Calculated properties

formula	theory	G [GPa]	Young's modulus E [GPa]
chalcopyrite silver indium ditelluride	r2SCAN+rVV10	14	37